Crystal, Symmetry, Case, Theory, Remark, Result
AsGa4In2N2Sb3, P1, -, PET-OMAD-S (machine-learned potential), -, transverse elastic wave velocity in the polycrystal 2.363 km s⁻¹; θD from elastic constants 278.9 K
Ti2Re, P-3m1, -, SCAN, doubtful: it includes the strain energy of another functional's geometry, formation energy per atom -0.39 eV atom⁻¹
Au2Ga2HfLa, P-6m2, -, r²SCAN, -, "electronic density of states near the Fermi level (within about 0.2 eV) 0.671 states/eV per atom; direction-averaged Drude plasma frequency 3.619 eV; ωp (basal plane) 3.628 eV; Drude ħω_p (c-axis component) 3.602 eV; product of resistivity and electron mean free path, averaged over directions 16.84 10⁻¹⁶ Ω m²; resistivity–mean free path product in the basal plane 19.30 10⁻¹⁶ Ω m²"
Nb2Ta3W, Cmmm, -, WC, doubtful: it includes the strain energy of another functional's geometry, formation energy referenced to the Cmmm phases of Nb5W and Ta5W -5.902 meV per atom
cadmium metastannate, R3c, -, r²SCAN, -, hole effective mass mh* harmonically averaged over directions 2.174 m_0
AgIn2AsS2, I-4m2, at 2 GPa, PBEsol+D3, without LO-TO splitting, top zone-centre optical mode 314 1/cm
AsCdSbSn, R3m, +3% uniaxial strain along [0001], BLYP, -, V/N 35.6 Å3/atom
Ag2BaGa2Sr, P-3m1, -, r²SCAN, -, V/N 27.6 Å3/atom
AlAsGaSb, R3m, +1.5% shear strain between [11-20] and [0001], PBEsol0, -, calculated energy band gap 1.11 eV
CoAs2O6, P-31m, -, r²SCAN, not the ground state, V/N 9.9 Å3/atom
Al5As3Bi2, R3m, -, r²SCAN, -, crystal density 4.903 g/cm^3; mean nearest-neighbour (NN) spacing 2.518 Å; lattice parameter a 4.201 Å; cell length c 51.70 Å; mean bond length between the Bi site and its 4 nearest neighbours 2.673 Å
quaternary Heusler CoCrFeGa, F-43m, -, PBEsol, doubtful, θD from elastic constants 483.2 K